DFT results

monoclinic ordered Si₁.₅Ge₀.₅C₃ [Cm, no. 8]; MACE-MPA-0 (machine-learned potential) (remark: doubtful: it relaxed to a cell whose proportions differ from the given one's by over 8%); Voigt–Reuss–Hill shear modulus 72.13 GPa; polycrystalline Young's modulus (Hill) 190.0 GPa; max. Γ phonon freq. (computed cell) 761.1 cm-1; Poisson's ratio (Hill) 0.317; empirical Vickers hardness estimate 10.89 GPa; longitudinal wave speed c_L in a polycrystal 8.407 km s⁻¹
tetragonal Rb₂NbSeCl₅ [I4mm, no. 107]; DFT (PBEsol); static ε_r 9.9
monoclinic Ta₄NiIr₇ [C2/m, no. 12]; PET-OMat-S (machine-learned potential); lowest optical-branch frequency at the BZ center (negative for an imaginary mode) 59.36 cm-1
tetragonal Ag₂ScInS₄ [I4̄, no. 82], +3.6% shear strain between [001] and [100]; DFT (r2SCAN); static ε_r 9.2
hexagonal Nb₄C₂SnS [P6̄m2, no. 187]; hybrid DFT (HSE06); D(E) averaged from about 0.2 eV below to about 0.2 eV above E_F 0.308 states/eV per atom
rhombohedral TlSrSCl [R3m, no. 160], on the lattice of KSrSCl; RS-DDH; calculated VBM–CBM gap 3.64 eV
rhombohedral In₃Al₂P₄Bi [R3m, no. 160]; PET-MAD-S 1.6 (machine-learned potential); bulk modulus B_0 62 GPa
rhombohedral Ca₂AuO₂Br [R3̄m, no. 166], -3% biaxial strain in the (0001) plane; DFT (r2SCAN); a-axis lattice constant 3.683 Å; c 29.16 Å; D_calc 5.656 g/cm³; ⟨d_NN⟩ 2.260 Å; shortest bond length from O to its first coordination sphere 2.016 Å; first-shell O bond distance (max.) 2.213 Å
trigonal CsAgPtF₆ [P312, no. 149]; PET-MAD-S 1.6+D3(BJ) (machine-learned potential); elastic constant C11 33.92 GPa; elastic constant C12 34.02 GPa; elastic constant C13 19.19 GPa; elastic constant C33 27.45 GPa; elastic constant C44 10.41 GPa
orthorhombic MgYScPt₂ [F222, no. 22]; hybrid DFT (HSE06); cell volume per atom 20.8 A^3/atom
tetragonal LiZn₂GaS₄ [I4̄2m, no. 121], at 10 GPa; DFT (PBEsol); cell volume per atom 17.1 A^3/atom
manganese aluminum boride MAB phase [Cmmm, no. 65], +3% biaxial strain in the (001) plane; DFT (PBEsol); lowest optical-branch frequency at the BZ center (negative for an imaginary mode) 207.9 cm-1
tetragonal LiSr₂CuO₄ [P4/mmm, no. 123]; optB86b-vdW; cell volume per atom 13.2 A^3/atom
tetragonal AgFeI₄ [I4̄, no. 82]; DFT (PBEsol) (remark: not the ground state); lowest optical-branch frequency at the BZ center (negative for an imaginary mode) 28.85 cm-1
orthorhombic ScNi₄Pb [Cmmm, no. 65]; DFT (r2SCAN); formation energy per atom -0.12 eV per atom
hexagonal Ba₃Sr₃As₄P₂ [P6̄2m, no. 189]; hybrid DFT (HSE06); calculated VBM–CBM gap 0.96 eV